As measured, CuAlS2 (chalcopyrite, I-42d) has a band gap of 3.5 eV (direct). HSE predicts that CuAu-ordered CuAlS2 has a calculated band gap of 2.81 eV.